DFT results

Q: What does PBEsol give for Ta on the Cu site in θ-copper dialuminide (I4/mcm) (remark: not checked against measurements)?
A: The algebraically smallest eigenvalue of P_ij, the elastic dipole tensor (positive if the crystal expands) is 9.1 eV, the second-largest principal component of the elastic dipole tensor (positive if the defect expands the lattice) is 9.1 eV and the highest principal component of the elastic dipole tensor, P_max (positive for expansion of the host) is 10.6 eV.

Task: estimate the RPBE ΔSCF on r²SCAN+rVV10 geometries result for an N atom (bonded to 3 Al of the surface) of adsorbed atomic N on pristine Al(111) (adsorbed at an areal density of 0.91/nm²) (remark: not checked against measurements).
Answer: N 1s chemical shift from nitrogen bonded to 3 H in the free NH3 molecule, vacuum-referenced by adding the adsorbate-free surface's work function -5.95 eV

Task: estimate the r²SCAN-D4/SMD//B3LYP-D4 result for the reaction of the OH⁻ anion with Si(OH)F2–OSiH3 (model compound for SiO2) that cleaves the Si–O linkage in water (3 additional explicit water molecules, 1 M etchant, associative pathway, not the lowest path found) (remark: this method missed its lab check).
Answer: largest free energy barrier at 25 °C measured from the reactants or any preceding minimum 50.7 kJ mol⁻¹

Q: What does RPBE//rev-vdW-DF2 give for the reaction Mo(PhEt)2* → Mo(cyclo[C(CHCH3)CHCHCHCHCH])(PhEt)* + H* on Mo(110) precovered with 9.1 H per nm² (1.75 nm² cell, PhEt: ethylbenzene) (remark: the reactant is unbound in this method, so this means little)?
A: The activation barrier relative to the adsorbed reactant is 0.38 eV.

Q: What does DD-RSH-CAM give for interstitial Si in zinc-blende ZnSe (F-43m) (remark: a lower state may be missing; a charge may not be stable; this method missed its lab check)?
A: The double donor level (2+/+) above E_v is 1.92 eV, the double donor level (2+/+) below E_c is 1.16 eV, the donor level (+/0) above E_v is 2.00 eV, the donor level (+/0) below E_c is 1.08 eV, the acceptor level (0/-) above E_v is 2.81 eV and the acceptor level (0/-) below E_c is 0.27 eV.

Q: What does CCSD(T)//ωB97X-D3(BJ) give for the gas-phase dissociation Rh(MeCp) → Rh + MeCp (remark: not checked against measurements; a ground state's spin is unsure; an atom's spin-orbit lowering may be too small)?
A: The 0 K bond dissociation energy is 3.24 eV.

Task: estimate the HSE06 ΔSCF result for a Si atom (bonded to 4 Si at 2.34 to 2.36 Å; 2.6 Å from the defect's centre; 7.2 Å into the Si0.75Ge0.25 from the Si0.75Ge0.25/SiO2 interface at the channel's lower face) at interstitial H (charge -1; 7.5 Å into the Si0.75Ge0.25 from the Si0.75Ge0.25/SiO2 interface at the channel's lower face) in a stack of HfO2/SiO2/strained-Si0.75Ge0.25(001) stack (Si in-plane lattice parameter) (remark: atoms' shifts narrowly missed their lab check; one small model of the interface; the alloy is an ordered stand-in; the frozen core made Si's shifts 12% too large in test molecules).
Answer: E_B(Si 2p) − ⟨E_B⟩(Si 2p inside defect-free Si0.75Ge0.25) -0.46 eV

Q: What does a collision-limit estimate on r²SCAN-D4//PBE0-D3(BJ) with Lindemann falloff give for the gas-phase reaction CH3CH(CH3)NH2 → CH3CHNH2 + CH3 (remark: not checked against measurements)?
A: The log₁₀ k_ub (s⁻¹), upper bound at T = 300 °C and p(N2) = 100 Pa is -8.6.

Q: What does rev-vdW-DF2 give for the reaction SiBrCl3* → SiCl3* + Br* on Si-terminated Mo5Si3(110) (remark: this method missed its lab check; DFT didn't follow the whole path)?
A: The activation barrier relative to the adsorbed reactant is 0.35 eV and the E_a,app (from the gas-phase reactant) is -0.08 eV.

Q: What does r²SCAN-D4//ωB97X-D3(BJ) give for the gas-phase ion-pair formation e⁻ + SiEt(OMe)2 → SiEt(OMe)⁺ + OCH3⁻ + e⁻ (remark: not checked against measurements)?
A: The thermodynamic energy threshold E_thr at 0 K is 9.51 eV.

Task: estimate the BEEF-vdW on rescaled rev-vdW-DF2 geometries result for ferromagnetic Co(0001) with one Co atom at a depth of 4.0 Å replaced by In (remark: the same calculation in rev-vdW-DF2 missed its lab check on pure metals).
Answer: substitution energy of In for Co (In referenced to gas-phase InH3 minus 3/2 H2, Co to ferromagnetic bulk Co) -0.79 eV

Task: estimate the PBE0-D3(BJ)//ωB97X-D3(BJ) result for gaseous Ru(MeCp)(dmpd) (name: (2,4-dimethylpentadienyl)(methylcyclopentadienyl)ruthenium) (remark: not checked against measurements; the ion is at best metastable).
Answer: AEA (anion rearranges) -0.54 eV and E(neutral) − E(anion) at the rearranged anion geometry 1.11 eV

Task: estimate the HSE06 result for a pair made of the F interstitial and F on the O site in IGZO (InGaZnO4) (P2/m) (Ga and Zn ordered in rows, charge +1, spin 1/2, on the O site with 2 Ga and 2 Zn at a mean 1.99 Å, about C1 symmetry, nucleus: F with 1 Ga at 1.91 Å and 2 Zn at 1.95 to 2.07 Å, part of the defect, 2.33 Å from the atom with the most spin) (remark: in a test radical the isotropic part was over 25% off the all-electron value).
Answer: Fermi contact hyperfine constant for ¹⁹F 25.0 MHz and ¹⁹F axial hyperfine parameter (A∥ − a_iso)/2 38.0 MHz

Task: estimate the LC-ωPBE-D3(BJ)/SMD//B3LYP-D4 result for the Si-Ge bond-breaking step in wet etching of SiGe (modeled by the SiH2(GeH3)-GeH3 cluster) by liquid water (3 additional explicit water molecules, pure water, direct pathway without an adduct, not the lowest path found) (remark: this method missed its lab check; rough, as a constrained structure stands in for a saddle; ωB97M-V's barriers for Ge and SiGe are far above those from measured etch rates).
Answer: largest free energy barrier at 25 °C measured from the reactants or any preceding minimum 138.4 kJ mol⁻¹

Q: What does PBEsol give for polar orthorhombic Hf0.5Zr0.5O2 (space group 29) with a cation-site Ti fraction of 6.25% (polar-phase (001) in-plane lattice, ε_∥ = -1%, this phase in its lowest-energy epitaxial orientation, single quasirandom Hf15Zr15Ti2O64 supercell) (remark: not checked against measurements)?
A: The min(a_pc, b_pc, c_pc) is 4.964 angstrom, the median of the three pseudocubic lattice parameters is 5.073 angstrom and the largest pseudocubic lattice parameter is 5.181 angstrom.

Task: estimate the HSE06 (relaxed in HSE06) result for V_O in a-In-Zn-O (In:Zn = 1:5) (remark: a learned potential made the glass; not checked against measurements).
Answer: σ of the lowest one-hop vacancy barrier over sites, charge +2 0.36 eV

Q: What does r²SCAN on HSE06 geometries give for Ti on the Hf site in ordered Hf0.5Zr0.5O2 (Pc) (polar orthorhombic phase, Hf and Zr in alternate (001) planes, charge -2, spin 1, about C1 symmetry, nucleus: Hf with 7 O at 2.06 to 2.29 Å, 3.53 Å from the atom with the most spin) (remark: hardly checked against measurements for such a metal; the isotropic part lacks core polarization)?
A: The ¹⁷⁷Hf isotropic hyperfine parameter a_iso is 2.82 MHz and the ¹⁷⁷Hf anisotropic hyperfine parameter b (A∥ = a + 2b) is 0.12 MHz.

Q: What does transition-state theory on r²SCAN+rVV10 (no better than guessing on published processes) give for the initial uptake of methoxo(methyl)bis(methylcyclopentadienyl)hafnium after the inhibitor aniline (100 Pa; a layer with a one-molecule gap in each cell wherever it stays) on bare W(110) as against amorphous SiO2 with 4.1 × 10¹⁴ OH/cm² (precursor pressure of 10 Pa) (remark: this method missed its lab check on sticking probabilities; first steps on ideal surfaces, not a film's selectivity; one patch of a glass that a learned potential made; the reference surface relaxed to a lower form; the slab has a lower form; this approach missed its lab check on selectivity; uptake on W(110) is rough)?
A: The log10 uptake rate on W(110) minus log10 uptake rate on SiO2 at 150 °C is 0.1.

Q: What does r²SCAN+rVV10 give for (Gd, Nb) co-doped monoclinic ZrO2 (P21/c) with 12.5% Gd and 12.5% Nb on the cation sites (unstressed, disorder represented by a single Zr24Gd4Nb4O64 quasirandom cell)?
A: The volumetric mass density is 6.186 g/cm3 and the effective polar-mode frequency is 329 cm-1.

Q: What does RPBE on r²SCAN+rVV10 geometries give for single V adatom on a free-standing pristine 1H-MoSe2 monolayer (remark: not checked against measurements; the top is a crossing of two electronic states; a trap on the path costs more to leave; assumes that the spin changes freely)?
A: The cross-layer diffusion barrier starting at the landing site is 1.02 eV.

Q: What does r²SCAN-D4/SMD//B3LYP-D4 give for the reaction of the H2PO4⁻ anion with Si(OH)2F–OSiH3 (model compound for SiO2) that cleaves the Si–O linkage in water (3 additional explicit H₂O, etchant at 1 mol L⁻¹, associative reaction path) (remark: this method missed its lab check)?
A: The ΔG of the reactant complex vs. separated reactants (25 °C) is -3.2 kJ mol⁻¹, the free energy of the Si–O bond-forming transition state TS1 relative to the isolated reactants at 25 °C is 11.9 kJ mol⁻¹, the ΔG of the first intermediate (adduct) vs. separated reactants at 25 °C is 2.2 kJ mol⁻¹, the Gibbs free energy of the second intermediate (adduct) relative to the separated reactants at 25 °C is 37.1 kJ mol⁻¹, the G(TS3, Si-O breaking) − ΣG(isolated reactants) at 25 °C is 40.9 kJ mol⁻¹ and the product-complex free energy at 25 °C, referenced to the free reactants is 3.3 kJ mol⁻¹.

Task: estimate the r²SCAN ΔSCF result for Cl on O's site next to a vacancy of O in monoclinic ZrO2 (P21/c) (charge +3, on the O site with 3 Zr at 2.05 to 2.16 Å, atom: O with 4 Zr at 2.03 to 2.33 Å, 3.0 Å from the defect) (remark: such values missed their lab check).
Answer: O 1s BE shift referenced to the same crystallographic site in the pristine host 0.95 eV, O 1s XPS chemical shift vs. the mean of all oxygen sites in the defect-free crystal 1.17 eV, initial-state term of ΔE_B(O 1s) (defective minus perfect crystal, same site) 0.92 eV and final-state term of the O 1s CLS (referenced to the equivalent site in the defect-free bulk) 0.03 eV

Q: What does r2SCAN give for an O atom (of a hydroxyl; neighbours In at 2.10 Å (which has 4 O), In at 2.13 Å (5 O); H at 0.983 Å; 0.98 Å from the defect) at interstitial H (charge +1; as a hydroxyl; nearest metals In at 2.7 Å, In at 2.8 Å, In at 3.1 Å, In at 3.2 Å and In at 3.2 Å) in non-crystalline In2O3 (remark: not checked against measurements; a learned potential made the glass; includes a lasting rearrangement of the glass; without the cell's charged background, about 0.2 eV higher per unit of positive charge; with the core hole its sign may differ)?
A: The initial-state ΔBE(O 1s) vs. the O mean in the defect-free film is 1.12 eV and the initial-state contribution to the O 1s binding energy shift, referenced to the same atom with no defect present is 1.13 eV.

Q: What does r2SCAN give for B bound to a monovacancy in tungsten (W) (Im-3m) (remark: not checked against measurements)?
A: The log10 of the vacancy-to-host-atom ratio at which half of the boron is trapped at 100 °C is -40.8, the log10 of the vacancy-to-host-atom ratio at which half of the boron is trapped at 400 °C is -23.1 and the log10 of the vacancy-to-host-atom ratio at which half of the boron is trapped at 800 °C is -14.9.